Computed values

At the r²SCAN+rVV10 on rescaled rev-vdW-DF2 geometries level, Al-terminated γ-TiAl(110) slab with H in a subsurface interstitial position (indices of the four-atom cell, the most weakly bound atom of an adsorbed layer of 10.2 H atoms/nm² (7 per cell), with the others left on the surface, most stable site up to 2.15 Å deep) (remark: the same calculation in rev-vdW-DF2 missed its lab check on pure metals; the slab may have a lower magnetic state) shows a relative energy (on-surface hydrogen taken as zero) of 0.24 eV. According to RPBE//r²SCAN+rVV10, the reaction Ga* + 3 F* + HCOOH(g) → GaF2(HCOO)(g) + HF(g) at the added Ga atom (originally bonded to 6 F) on GaF3(01-12) with a single extra GaF3 formula unit (2.01 nm² cell) (remark: r2SCAN+rVV10 missed its lab check on which materials etch) has a ΔE_overall per atom removed of 0.69 eV.